{"compound": "CuC10N2H8I2Cl2", "space_group": "P-1, triclinic", "method": "r²SCAN+rVV10", "mean Bader basin volume (N) [Å³]": 12.2, "mean Bader basin volume (H) [Å³]": 5.6, "mean Bader basin volume (Cu) [Å³]": 11.6, "mean Bader basin volume (C) [Å³]": 10.6, "mean Bader basin volume (I) [Å³]": 40.5, "mean Bader basin volume (Cl) [Å³]": 30.5}
{"compound": "NaHg2GaF8", "space_group": "P2/m", "method": "DFT (r2SCAN)", "mean Bader basin volume (Na) [Å³]": 8.8, "mean Bader basin volume (Hg) [Å³]": 18.5, "mean Bader basin volume (Ga) [Å³]": 6.6, "mean Bader basin volume (F) [Å³]": 15.2}